Computed values

1. amorphous Si3N4 with 4.3 NH2 and 4.3 NH per nm², N atom (bonded to 2 C and Hf; one of 3 alike) of intact adsorbed Hf(NMe2)4, coverage 0.86 per nm²: r2SCAN on r2SCAN+rVV10 geometries (remark: one small patch, and a learned potential made the glass; the surface is metastable, as it has a lower form; a bond of the surface opens) Bader charge of N (ground state) -1.30 e, Bader charge of N (with the core hole, counting its charge) -1.20 e, adsorbate's gain of Bader electrons with the core hole (which overstates the charge transfer) 0.11, range of the initial-state N 1s shifts over the like atoms (highest less lowest) 0.15 eV